First-principles data

Within PBEsol, rhombohedral InSiP (R3m) (remark: doubtful) is found to have an electron effective mass of 0.18 electron masses.
Within r2SCAN, monoclinic SrRuO<sub>4</sub>F (C2/m) (at the lattice parameters of CaRuO<sub>4</sub>F) is found to have a lowest optical phonon at the zone centre (negative if imaginary) of -399.1 cm⁻¹.